* aluminum- and phosphorus-doped TiO<sub>2</sub> anatase (1 Al and 1 P in place of titanium in 8 formula units), most stable arrangement identified, P1 cell fully relaxed at 0 GPa, ideal anatase axis convention with a ≤ b: r2SCAN+rVV10 (remark: not checked against measurements) cell length a 3.644 Å, b 3.852 Å, c-axis lattice constant 9.594 Å, volume per formula unit 33.66 Å3, maximum lattice angle deviation from 90° 1.2 °
* gaseous Ta(SiMe3)F4: PBE0-D3(BJ) Ta-L bond length (L bound through Si) 2.653 Å, min. d(Ta-F) (central atom–ligand) 1.852 Å, r<sub>max</sub>(Ta–F), central atom to ligand 1.874 Å, IAO atomic charge at the Ta centre 1.84 e, Bader partial charge on the Ta centre 2.54 e
* gas-phase dissociative electron attachment e⁻ + TiMeCl → TiMe⁻ + Cl: PBE0-D3(BJ)//ωB97X-D3(BJ) (remark: not checked against measurements) reaction threshold energy from thermochemistry at 0 K 4.28 eV
* monoclinic P21/c ZrO<sub>2</sub> with 12.5% cation-site Gd doping and 3.12% of O sites vacant for charge compensation, 0% biaxial strain relative to the polar phase's (001) plane, lowest-energy orientation for this phase, one Zr<sub>28</sub>Gd<sub>4</sub>O<sub>62</sub> SQS cell: r2SCAN+rVV10 average effective coordination number of Gd 6.7, average bond length l<sub>av</sub> of Gd 2.313 Å, average effective coordination number of Zr 6.5, average bond length l<sub>av</sub> of Zr 2.135 Å, average effective coordination number of O 3.3, average bond length l<sub>av</sub> of O 2.148 Å